Calculated properties

At the PBE0-D3(BJ)//ωB97X-D3(BJ) level, the gas-phase reaction MoO2Br2 + SiF(OSiH3)3 → MoO(OSi(OSiH3)3)Br2F (second reactant: a molecular model of a fluoride; surface modeled: silica) (remark: not checked against measurements) shows a reaction enthalpy at 298 K of -10.9 kJ/mol.

At the r²SCAN-D4//ωB97X-D3(BJ) level, the gas-phase ligand exchange Mo(CH2CHCH2)Cp(CO)2 + GeH4 → MoHCp(CO)2 + GeH3CH2CHCH2 (remark: not checked against measurements) shows a reaction enthalpy at 298 K of 166.3 kJ/mol.